formula; space group; case; theory; remark; E_surf [J/m^2]
(111)-oriented Th2Ir6B surface; Fm-3m, cubic; -; r2SCAN; -; 1.96
(331)-oriented TiVRe2 surface; Fm-3m, cubic; -; r2SCAN; -; 3.49
(010)-oriented BiGaO3 surface; Pcca, orthorhombic; -; r2SCAN+rVV10; may be polar; 2.20
(121)-oriented Pd4AlSi surface; Pmc2_1, orthorhombic; -; r2SCAN; -; 1.63
(001)-oriented BaAg2SiS4 surface; I222, orthorhombic; -; r2SCAN+rVV10; -; 0.52
(100)-oriented Ba3VO5 surface; I4/mcm, tetragonal; -; r2SCAN+U+rVV10; -; 0.87
(021)-oriented ordered In0.5Al0.5O surface; Pbca, orthorhombic; -; r2SCAN; -; 0.84
(001)-oriented Co3Pb5Si surface; C2/m, monoclinic; -; r2SCAN; perhaps lowered by a distortion; 0.64
(101)-oriented Cd2Zn2TeSe3 surface; C2, monoclinic; -; r2SCAN+rVV10; -; 0.47
(100)-oriented AgS2 surface; Pa-3, cubic; -; r2SCAN; -; 0.28
(01-12)-oriented Ti3Mn2Rh surface; P-3m1, trigonal; -; r2SCAN; -; 2.21
(120)-oriented russellite bismuth tungstate surface; -; -; r2SCAN; perhaps lowered by a distortion; 0.68
Sm3Cu6Sn5; Immm; (130) surface; r2SCAN; -; 0.97
(0001)-oriented Ti2Ta2In surface; R-3m, rhombohedral; -; r2SCAN; -; 1.83
(001)-oriented CuAu-ordered copper indium telluride surface; -; -; r2SCAN; may be polar; 0.82
(100)-oriented Ca23CuSn4O32 surface; Amm2, orthorhombic; -; r2SCAN; -; 0.77